DFT results

- a-InGaO (In:Ga = 1:1), O atom (neighbours Ga at 1.89 Å (which has 4 O), Ga at 1.91 Å (4 O), In at 2.40 Å (5 O)), defect-free, quenched sample 1, rearranged to a lower-energy structure, broadened by 1 eV, energy axis aligned to the experimental ZnO peak: r²SCAN with a full core hole (remark: not checked against measurements; a learned potential made the glass) O K-edge XAS peak cross-section (1st of 3 peaks) 1.04 Mb, O K-edge absorption cross section at the 2nd of 3 peaks 0.81 Mb, peak absorption cross section σ_peak at the oxygen K edge (3rd peak out of 3) 0.84 Mb
- H/Si(110) (1 ML, one H on each top Si), Cl atom (in Cl2HMoO2; bonded to Mo; one of 2 alike) of reacted MoO2Cl2 (turned into Cl2HMoO2 (with H from the slab, on Si)), surface coverage 0.80 nm⁻²: PBEsol ΔSCF on r²SCAN+rVV10 geometries (remark: not checked against measurements; other products may be lower; less sure, as electrons probably drifted into a level that the hole pulls down; a charge-transfer final state, so the main line may lie higher) Cl 2p3/2 BE shift (reference: Cl attached to Mo in MoO2Cl2 vapor) -3.28 eV
- binding of neutral C2H5NO2 to [Hf(C2H5NO2)(OH)4(H2O)] in water yielding [Hf(C2H4NO2)2(OH)2(H2O)] and 2 H2O, ligand, in any protonation state: glycinate: PBE0-D3(BJ)/SMD//B3LYP-D4 with no outer waters (remark: not checked against measurements, and ωB97M-V/SMD's mean absolute error on binding constants is 8.1 log units) log10(Keq) at T = 25 °C 6.0
- SiGe (F-43m), Si knock-on, 22.6 eV PKA bonded to 4 Ge, 144-atom supercell, 0 K, recoil along [1 1 0.17], 28° from the direction to a bonded neighbor, impact parameter 0.5 Å relative to the Si atom 3.9 Å ahead, single trajectory: r²SCAN molecular dynamics displacement of the primary knock-on atom from its lattice site at 3.64 fs 0.45 Å, displacement of the primary knock-on atom from its lattice site at 5.53 fs 0.67 Å, displacement of the primary knock-on atom from its lattice site at 7.56 fs 0.89 Å, displacement of the primary knock-on atom from its lattice site at 11.11 fs 1.21 Å, displacement of the primary knock-on atom from its lattice site at 16.4 fs 1.57 Å, displacement of the primary knock-on atom from its lattice site at 25.16 fs 2.18 Å
- F diffusion into the Al/Co-terminated CoAl(110) surface, F coverage 1.5 × 10¹⁴ cm⁻², on-surface → subsurface (to 2.15 Å depth), lowest-energy site for each: rev-vdW-DF2 (remark: not checked against measurements) Ea (overall, without ZPE) 3.94 eV, change in the energy barrier on including zero-point energy 0 eV, preexponential factor A at 300 °C 1.2e+12 s⁻¹
- the gas-phase dissociative ionization e⁻ + SiCl2Br → SiClBr⁺ + Cl + 2 e⁻: B2GP-PLYP-D3(BJ)//ωB97X-D3(BJ) (remark: not checked against measurements) 0 K thermochemical threshold energy 12.16 eV
- low-density amorphous InGaZnO4 (5.24 g/cm³), O atom (bonded to 2 In and 1 Ga; 2.53 Å from the defect) at interstitial H (charge -1; as a hydroxyl; nearest metals Ga at 2.4 Å, Zn at 2.5 Å, Ga at 3.1 Å, Ga at 3.6 Å and Zn at 3.6 Å): LAK on r²SCAN geometries (remark: such values missed their lab check; a learned potential made the glass; it may ionize in a larger cell; metals trap two of the electrons, and in HSE06 such forms are almost never as stable as charge +1; includes a lasting rearrangement of the glass) ¹⁷O quadrupole coupling C_Q (eQV_zz/h) -4.66 MHz
- gaseous SiH3(dmp), dmp: 3-dimethylaminopropyl: PBE0-D3(BJ) smallest Si-H interatomic distance, central atom to ligand 1.487 Å, largest Si-H separation between central Si and a ligand H 1.500 Å, coordination bond length Si-C, central atom to ligand 1.890 Å, coordination bond length Si-N, central atom to ligand 2.758 Å, IAO charge on the central Si 0.64 e, net atomic charge of the central silicon atom by Bader partitioning 2.72 e
- a-In–Ga–Zn–O with cation ratio In:Ga:Zn = 4:2:3, O atom (bonded to 2 Ga and 2 Zn; 2.71 Å from the defect) at an O vacancy holding one H (charge -1; as H on metal; the missing O was bonded to 2 In and 2 Zn; nearest metals In at 2.1 Å, Zn at 2.2 Å, Zn at 2.3 Å, In at 2.4 Å and In at 2.8 Å): HSE06 on r²SCAN geometries (remark: such values missed their lab check; a learned potential made the glass; it may ionize in a larger cell; metals trap two of the electrons, and in HSE06 such forms are almost never as stable as charge +1) ¹⁷O quadrupole coupling C_Q (eQV_zz/h) -3.24 MHz
- vitreous HfAl2O5, reaction Al-O + NH3 → Al-NH2 + H-O of one molecule with one Al-O bond, single reaction site picked for a low TS: breaking bond 1.8 Å, first shell of attacked Al 4 O, first shell of leaving O 3 Al, angles to the bond at leaving atom 120° and 131°: r²SCAN+rVV10 (remark: a learned potential made the glass; other bonds change too; includes a lasting rearrangement of the glass) ZPE correction to the energy of the reactant complex (relative to the isolated molecule and pristine glass) 0.17 eV, ZPE correction to the barrier measured from the separated reactants (free gas and empty glass) 0.01 eV, reaction-energy zero-point correction ΔZPE (free gas and pristine glass as reference) 0.14 eV
- the gas-phase dissociative electron attachment e⁻ + PdCp(OH) → PdCp⁻ (rearranged) + OH: B2GP-PLYP-D3(BJ)//ωB97X-D3(BJ) (remark: not checked against measurements; a ground state's spin is unsure) 0 K thermochemical threshold energy 1.18 eV
- a shorted capacitor of polar (Pca21) Hf0.5Zr0.5O2 (001) between Rh(001) electrodes, 8 cation planes thick, ordered alloy, fcc Rh strained to fit the film, abrupt single-domain model, polarization counted from cubic fluorite: r²SCAN+rVV10 (remark: the same calculation in HSE06 missed its lab check; the electrode is strained by up to 6.2%; an electrode reconstructed) electron SBH at the interface on the tail side of the polarization vector 2.25 eV, electron Schottky barrier height with polarization pointing toward the interface 2.65 eV, hole barrier height for polarization directed away from the interface 2.35 eV, hole Schottky barrier height with polarization pointing toward the interface 1.96 eV
- cubic BAs (F-43m), W on B's site, charge -1, W relaxed off the site, like an interstitial beside a vacancy, no free-carrier scattering, 1e20 defects/cm³, 300 K, relaxation-time approximation: PBEsol (partly with r²SCAN force constants) + T-matrix and Boltzmann transport (remark: the same calculation in r2SCAN missed its lab check on dopants that give free carriers; rough, as its electronic state depends on the k-points; sensitive to a small gap between the defect's levels) phonon frequency at 50% thermal conductivity accumulation 0.99 THz, MFP below which phonons contribute 50% of the lattice thermal conductivity 2100 nm
- zinc-blende indium(III) arsenide, substitutional S impurity at the As site, defect charge +1, concentration 1e20 cm⁻³, carrier-phonon scattering not included: PBEsol (partly with r²SCAN force constants) + T-matrix and Boltzmann transport (remark: the same calculation in r2SCAN missed its lab check on dopants that give free carriers; the defect's scattering is probably a little low; the host's gap nearly or wholly closes in this functional) phononic thermal conductivity kph at 200 K 27.5 W/m·K, phononic thermal conductivity kph at 400 K 12.4 W/m·K, phononic thermal conductivity kph at 600 K 7.63 W/m·K
- gas-phase protolysis Ti(N(CH3)2)3Cp + HCl → Ti(N(CH3)2)2CpCl + HN(CH3)2: ωB97M-V//ωB97X-D3(BJ) (remark: this method missed its lab check on transition metals' reaction enthalpies) reaction enthalpy ΔHr (298 K) -105.6 kJ mol⁻¹, ΔGr at 1 bar and 100 °C -114.3 kJ mol⁻¹, ΔGr at 1 bar and 200 °C -117.0 kJ mol⁻¹, ΔGr at 1 bar and 300 °C -119.5 kJ mol⁻¹, ΔGr at 1 bar and 400 °C -121.9 kJ mol⁻¹
- fluorinated wurtzite ZnO(0001), with 5.6 bridging F per nm², surface O atom (bonded to 4 Zn; 1.7 Å below the surface's top heavy atom; one of 6 alike): PBEsol ΔSCF on r²SCAN+rVV10 geometries (remark: its lab check passed, but had no case like this; the slab has an unscreened polarization field) O 1s core ionization energy (vacuum-level reference, calibrated using one measured peak) 536.16 eV